DFT results

With scalar-relativistic r2SCAN, we obtain for a two-atom system of uncharged Cr and Bi in free space (lowest electronic state identified) an energy of the next electron configuration found above the lowest (1.2 Å apart) of 0.02 eV, an energy of the next electron configuration found above the lowest (1.3 Å apart) of 0.43 eV, an energy of the next electron configuration found above the lowest (1.4 Å apart) of 0.05 eV, an energy of the next electron configuration found above the lowest (1.5 Å apart) of 0.20 eV, an energy of the next electron configuration found above the lowest (1.6 Å apart) of 0.03 eV and an energy of the next electron configuration found above the lowest (1.8 Å apart) of 0.57 eV.